Al₉Fe₂La in P6/mmm, hexagonal
functional: DFT-r2SCAN
shortest Fe–Al distance: 2.27 angstrom
shortest La–Al distance: 3.50 angstrom

Ni₉Sc₂La in R-3m, rhombohedral
functional: DFT-r2SCAN
shortest Ni–Ni distance: 2.39 angstrom
shortest Sc–Ni distance: 2.79 angstrom
shortest La–Ni distance: 2.82 angstrom

CrB (chromium monoboride) in Cmcm, orthorhombic
functional: DFT-r2SCAN
shortest B–B distance: 1.77 angstrom
shortest Cr–B distance: 2.15 angstrom

Al₄Cu₃PdLa₂ in P-4m2, tetragonal
functional: DFT-r2SCAN
shortest Cu–Al distance: 2.50 angstrom
shortest Pd–Al distance: 2.50 angstrom
shortest La–Cu distance: 3.28 angstrom

Hf2Co2Ni5 in C2/m
functional: DFT-r2SCAN
shortest Co–Co distance: 2.30 angstrom
shortest Co–Ni distance: 2.34 angstrom
shortest Ni–Ni distance: 2.38 angstrom
shortest Hf–Ni distance: 2.69 angstrom

Al₃Ag₂ in Immm, orthorhombic
functional: DFT-r2SCAN
shortest Ag–Al distance: 2.70 angstrom
shortest Al–Al distance: 2.77 angstrom

GaPdSr in Pnma, orthorhombic
functional: DFT-r2SCAN
shortest Pd–Ga distance: 2.63 angstrom
shortest Sr–Pd distance: 3.12 angstrom

Zr3MnN in Cmcm
functional: DFT-r2SCAN
shortest Zr–N distance: 2.27 angstrom
shortest Zr–Mn distance: 2.84 angstrom

Na5TiCl8 in Cmmm
functional: r2SCAN+U+rVV10
shortest Ti–Cl distance: 2.44 angstrom
shortest Na–Cl distance: 2.71 angstrom

ScAg₂YSe₄ in P2/m, monoclinic
functional: DFT-r2SCAN
shortest Sc–Se distance: 2.75 angstrom
shortest Y–Se distance: 2.84 angstrom
shortest Ag–Se distance: 2.85 angstrom

GaRh₄La₂Si₃ in P-4m2, tetragonal
functional: DFT-r2SCAN
shortest Rh–Si distance: 2.43 angstrom
shortest Rh–Ga distance: 2.50 angstrom
shortest La–Rh distance: 3.19 angstrom

IrInO₄ in I4₁md, tetragonal
functional: DFT-r2SCAN
shortest Ir–O distance: 1.91 angstrom
shortest In–O distance: 2.06 angstrom

VTl₂RbF₆ in P2₁/c, monoclinic
functional: r2SCAN+U
shortest V–F distance: 1.93 angstrom
shortest Tl–F distance: 2.64 angstrom
shortest Rb–F distance: 2.73 angstrom

Ta2Ru3Al in P4/mmm
functional: DFT-r2SCAN
shortest Ru–Al distance: 2.66 angstrom
shortest Ta–Ru distance: 2.68 angstrom

NiCo₃Zr₄ in Pmm2, orthorhombic
functional: DFT-r2SCAN
shortest Zr–Co distance: 2.62 angstrom
shortest Co–Ni distance: 2.63 angstrom

Ga₂YSr in P4/mmm, tetragonal
functional: DFT-r2SCAN
shortest Ga–Ga distance: 3.04 angstrom
shortest Y–Ga distance: 3.07 angstrom
shortest Sr–Ga distance: 3.40 angstrom

Ag₂GeP₂ in I-42d, tetragonal
functional: DFT-r2SCAN
shortest Ge–P distance: 2.33 angstrom
shortest Ag–P distance: 2.51 angstrom

AuCoV₆ in Pm-3, cubic
functional: DFT-r2SCAN
shortest V–V distance: 2.28 angstrom
shortest V–Co distance: 2.63 angstrom
shortest V–Au distance: 2.68 angstrom

In₃Au₄Sr₂ in Cmce, orthorhombic
functional: DFT-r2SCAN
shortest Au–In distance: 2.74 angstrom
shortest Sr–Au distance: 3.32 angstrom

DyTbI₆ in C2, monoclinic
functional: r2SCAN+rVV10
shortest Dy–I distance: 3.02 angstrom
shortest Tb–I distance: 3.03 angstrom

TbEr2YN4 in P2/m
functional: DFT-r2SCAN
shortest Er–N distance: 2.42 angstrom
shortest Y–N distance: 2.44 angstrom
shortest Tb–N distance: 2.45 angstrom

AuMn₂C in P6₃/mmc, hexagonal
functional: DFT-r2SCAN
shortest Mn–C distance: 2.00 angstrom
shortest Mn–Au distance: 2.78 angstrom

La₅BaSe₈ in I-4, tetragonal
functional: r2SCAN+rVV10
shortest La–Se distance: 3.03 angstrom
shortest Ba–Se distance: 3.18 angstrom

AlZrRu₂ in Fm-3m, cubic
functional: DFT-r2SCAN
shortest Ru–Al distance: 2.71 angstrom
shortest Ru–Zr distance: 2.71 angstrom